Computed values

Task: estimate the DFT (PBEsol) result for a substitutional Sb impurity at the Ge site (site 4 of 5) in Ge$_{7}$Pb (Pmm2, no. 25) (1 in 28).
Answer: density of states within about 0.4 eV of the Fermi level 0.152 states/eV per atom

Task: estimate the RPBE result for Pd2Pt2GeSi3 (Pm).
Answer: density of states within about 0.4 eV of the Fermi level 0.257 states/eV per atom

Q: What does DFT (PBE) give for GeHf$_{2}$ (I4/mcm, no. 140)?
A: The density of states within about 0.4 eV of the Fermi level is 0.398 states/eV per atom.

Q: What does DFT (PBEsol) give for a substitutional Sn impurity at the Si site in Sb$_{2}$SiZn (R3m, no. 160) (1 in 13)?
A: The density of states within about 0.4 eV of the Fermi level is 0.221 states/eV per atom.

Q: What does DFT (PBEsol) give for a substitutional W impurity at the Ta site in anti-CdI2-type CTa$_{2}$ (1 in 18)?
A: The density of states within about 0.4 eV of the Fermi level is 0.293 states/eV per atom.

Task: estimate the DFT (r2SCAN) result for Sn3Si (P1).
Answer: density of states within about 0.4 eV of the Fermi level 0.170 states/eV per atom

Task: estimate the DFT (LDA) result for a substitutional Hg impurity at the Al site (site 1 of 4) in Al$_{4}$NaZr (Pm, no. 6) (1 in 16).
Answer: density of states within about 0.4 eV of the Fermi level 0.470 states/eV per atom

Task: estimate the DFT (PBE) result for a neutral Al monovacancy in AlLuNiRe (F$\bar{4}$3m, no. 216) (32-atom cell).
Answer: density of states within about 0.4 eV of the Fermi level 0.901 states/eV per atom

Task: estimate the DFT (PBEsol) result for L21 AlNbNi$_{2}$.
Answer: density of states within about 0.4 eV of the Fermi level 0.689 states/eV per atom

Task: estimate the DFT (PBE) result for a neutral Ba monovacancy in BaNbO$_{6}$SrZr (F$\bar{4}$3m, no. 216) (40-atom cell) (remark: doubtful).
Answer: density of states within about 0.4 eV of the Fermi level 0.155 states/eV per atom

Task: estimate the DFT (PBEsol) result for Li$_{15}$Si$_{4}$ (I$\bar{4}$3d, no. 220) (remark: doubtful).
Answer: density of states within about 0.4 eV of the Fermi level 0.246 states/eV per atom

Task: estimate the DFT (PBEsol) result for Hf3CN2 (P-3m1).
Answer: density of states within about 0.4 eV of the Fermi level 0.259 states/eV per atom, shear modulus (Hill average) 192.1 GPa, Young's modulus (Hill average) 468.2 GPa, elastic constant C11 523.7 GPa, elastic constant C12 144.4 GPa and elastic constant C13 166.6 GPa